Simulation summary

| Compound | Symmetry | Functional | Result |
|---|---|---|---|
| La3Pt2Zn2Ge4 | Immm | DFT-r2SCAN | reflectance (450 nm) 49 %; reflectance (550 nm) 49 %; reflectance (633 nm) 45 %; reflectance (650 nm) 44 % |
| intermetallic Pt$_2$Ag$_3$Au$_3$ | Immm | DFT-r2SCAN | states at the Fermi level 0.37 per eV per atom |